First-principles data

Q: What does optB86b-vdW give for a neutral La-on-Ba antisite in Ba2LaCo2TaO8 [P4/mmm] (28-atom cell)?
A: The DOS near EF (about ±0.4 eV) is 0.451 states/eV per atom, the spin polarisation near the Fermi level is -71.43 %, the total magnetic moment per cell is 8.252 μB and the maximum local spin moment is 1.953 μB.

Task: estimate the DFT-r2SCAN result for Cd replacing Pd (next to 4 Ag and 8 Pd) in AgPd3 [Cmmm, No. 65] (on 1 of 27 sublattice sites).
Answer: DOS near EF (about ±0.4 eV) 0.937 states/eV per atom

Task: estimate the v2-sregTM result for Al replacing Sn in SnHfTe4 [P3m1, No. 156] (on 1 of 4 sublattice sites).
Answer: DOS near EF (about ±0.4 eV) 0.347 states/eV per atom

Q: What does r2SCAN+rVV10 give for NiCo2ScC [P4/mmm, No. 123]?
A: The DOS near EF (about ±0.4 eV) is 0.627 states/eV per atom.

Task: estimate the optPBE-vdW result for NiRh3Pd [Cm, No. 8].
Answer: DOS near EF (about ±0.4 eV) 1.661 states/eV per atom

Task: estimate the DFT (LDA) result for Pd5SnAs2 [Immm].
Answer: DOS near EF (about ±0.4 eV) 0.508 states/eV per atom

Q: What does DFT-PBEsol give for CoMn2Si [Pmmm, No. 47]?
A: The DOS near EF (about ±0.4 eV) is 0.694 states/eV per atom, the spin polarisation near the Fermi level is 62.36 % and the maximum local spin moment is 2.541 μB.

Task: estimate the DFT-r2SCAN result for InPdTi [P63/mmc, No. 194].
Answer: DOS near EF (about ±0.4 eV) 0.709 states/eV per atom